Computed values

LaHfGe3 (P63/mmc) | PET-MAD-S 1.6 (machine-learned potential) | mean atomic volume 21.8 Å³/atom
β-Ga2O3 (C2/m), P substituting for Ga (6-fold site), 1 in 16 | r2SCAN meta-GGA | unit-cell edge length a 12.39 Å | b 3.051 Å | unit cell dimension c 5.821 Å | average distance from the impurity site to the 6 nearest atoms 2.150 Å | ΔV<sub>atom</sub>/V<sub>atom</sub> 2.186 %
YCu<sub>4</sub>Ga<sub>8</sub> (C2/m), neutral carbon in an interstitial position, calculated in a cell of 26 atoms | HSE12s | DOS near E<sub>F</sub> (about ±0.4 eV) 0.223 states/eV per atom
Cu4Si (I4/m) | r2SCAN meta-GGA | unit-cell edge length a 5.623 Å | unit cell dimension c 3.666 Å | ρ<sub>calc</sub> 8.087 g cm⁻³ | mean nearest-neighbour (NN) spacing 2.471 Å | shortest interatomic distance 2.471 Å; vs observed: Cu4Si (phase not stated): density = 7.53 g/cm³
Sc<sub>3</sub>PdAg<sub>3</sub>O<sub>8</sub> (C2/m) | evGW0@r²SCAN | computed largest gap near E<sub>F</sub> 2.822 eV | computed energy of the lowest unoccupied state relative to the highest occupied state 2.822 eV
HfPd<sub>5</sub>Al (P4/mmm) | MS-PBEl (remark: doubtful: it includes the strain energy of another functional's geometry) | formation energy from the elements -0.85 eV/atom
La2PtSe (R-3m) | HSE03 | DOS near E<sub>F</sub> (about ±0.2 eV) 0.500 states/eV per atom
CaAuAs (P-6m2), (11-20) face, 6.5-Å-thick slab | DFT (PBEsol) (remark: doubtful: the k-mesh, or the interpolation on it, may be too coarse) | DOS near E<sub>F</sub> (about ±0.2 eV) 0.292 states/eV per atom